Simulation summary

## Li1 Lu2 Nb1 O6 (P21/c, monoclinic), +1.6% biaxial strain parallel to (010)
HSE06 results
longest Lu bond length in the first coordination shell: 2.794 Å
out-of-plane strain normal to (010): -0.923 %

## Lu2 S1 Se2 (Immm, orthorhombic), +2% axial strain in the [001] direction
r2SCAN results
longest Lu bond length in the first coordination shell: 2.794 Å
⟨ε⊥⟩: -0.288 %

## Lu3AlO6 (Cmc21)
HSE06 results
longest Lu bond length in the first coordination shell: 2.532 Å

## M-fergusonite lutetium orthoniobate, +4.5% biaxial strain parallel to (001)
PBEsol results
longest Lu bond length in the first coordination shell: 2.415 Å
out-of-plane strain normal to (001): -6.436 %